First-principles data

neighbouring Nb_Mo + C_S defect pair in a free-standing 2H-MoS2 monolayer / r2SCAN+rVV10 (remark: not checked against measurements) / binding energy E_b (neutral defects, positive if bound): 0.01 eV
H-adatom-decorated Sn_W in isolated 1L 2H-WSe2 / r2SCAN+rVV10 (remark: the same atoms are lower as another defect; not checked against measurements) / binding energy E_b (neutral defects, positive if bound): 1.66 eV